Simulation summary

At the DFT-PBEsol level, NiZnSn2 (space group P-3m1) (-1.5% biaxial strain in the (11-20) plane) shows an εzz (z normal to the (11-20) plane) of 1.427 %.
According to DFT-PBEsol, Cd3S2Se2Zn (space group R3m) (biaxial ε∥ = -1.5%, (11-20) plane) has an εzz (z normal to the (11-20) plane) of 1.606 %.
At the DFT-PBEsol level, NaNbS2 (space group P6_3/mmc) (biaxial ε∥ = -3%, (11-20) plane) shows an εzz (z normal to the (11-20) plane) of 1.933 %.
At the DFT-PBEsol level, NiAs-type CrTe (biaxial ε∥ = -1.2%, (11-20) plane) shows an εzz (z normal to the (11-20) plane) of 0.513 %.
According to DFT-PBEsol, AlB2-type B2Ti (space group P6/mmm) (biaxial ε∥ = -3%, (11-20) plane) has an εzz (z normal to the (11-20) plane) of 0.846 %.
At the DFT-PBEsol level, C2GeSn3 (space group P6_3mc) (biaxial ε∥ = +3%, (11-20) plane) shows an εzz (z normal to the (11-20) plane) of -2.090 %.
According to DFT-PBEsol, C2K2Pt (space group P-3m1) (biaxial ε∥ = +4.5%, (11-20) plane) has an εzz (z normal to the (11-20) plane) of -3.146 %.
According to DFT-PBEsol, As2GaIn (space group P3m1) (biaxial ε∥ = +0.75%, (11-20) plane) has an εzz (z normal to the (11-20) plane) of -0.543 %.
According to DFT-PBE, N6Nb5V (space group P-6m2) (biaxial ε∥ = +1%, (11-20) plane) has an εzz (z normal to the (11-20) plane) of -0.642 %.
At the DFT-PBEsol level, hcp Cu (space group P6_3/mmc) (biaxial ε∥ = -2.4%, (11-20) plane) shows an εzz (z normal to the (11-20) plane) of 2.800 %.
According to DFT-PBEsol, wurtzite CdO (biaxial ε∥ = -1%, (11-20) plane) has an εzz (z normal to the (11-20) plane) of 1.434 %.
At the DFT-PBEsol level, GeSiC2 (space group R3m) (+1% biaxial strain in the (11-20) plane) shows an εzz (z normal to the (11-20) plane) of -0.310 %.
At the DFT-r2SCAN level, K2NbO6Ta (space group R3m) (biaxial ε∥ = -3%, (11-20) plane) shows an εzz (z normal to the (11-20) plane) of 2.113 %.
At the DFT-PBE level, Co2ZrSi6 (space group P-3m1) (-2% biaxial strain in the (11-20) plane) shows an εzz (z normal to the (11-20) plane) of 1.840 %.
At the DFT-PBE level, Al2InN4Sc (space group P3m1) (biaxial ε∥ = -0.75%, (11-20) plane) shows an εzz (z normal to the (11-20) plane) of 0.631 %.
According to DFT-PBEsol, wurtzite AsIn (space group P6_3mc) (biaxial ε∥ = +1%, (11-20) plane) has an εzz (z normal to the (11-20) plane) of -0.764 %.
At the DFT-PBE level, MnS5Zn4 (space group P3m1) (biaxial ε∥ = -2.4%, (11-20) plane) shows an εzz (z normal to the (11-20) plane) of 2.277 %.
According to DFT-PBEsol, S6SnTa3 (space group P6_3/mcm) (biaxial ε∥ = -1.6%, (11-20) plane) has an εzz (z normal to the (11-20) plane) of 0.676 %.
According to DFT-PBE, Hg5S7SeZn3 (space group P3m1) (biaxial ε∥ = -1.5%, (11-20) plane) has an εzz (z normal to the (11-20) plane) of 1.708 %.
According to DFT-PBE, SnSi6C7 (space group R3m) (+2% biaxial strain in the (11-20) plane) has an εzz (z normal to the (11-20) plane) of -0.610 %.
At the DFT-PBEsol level, C5Ti8 (space group R-3m) (biaxial ε∥ = -1%, (11-20) plane) shows an εzz (z normal to the (11-20) plane) of 0.513 %.
According to DFT-PBE, BiSbV6 (space group P-6m2) (biaxial ε∥ = +3%, (11-20) plane) has an εzz (z normal to the (11-20) plane) of -1.940 %.
At the DFT-PBEsol level, CoCuSn2 (space group P-3m1) (biaxial ε∥ = -1.6%, (11-20) plane) (remark: doubtful) shows an εzz (z normal to the (11-20) plane) of 1.841 %.
At the DFT-PBEsol level, B4 MgO (biaxial ε∥ = -1.5%, (11-20) plane) shows an εzz (z normal to the (11-20) plane) of 1.682 %.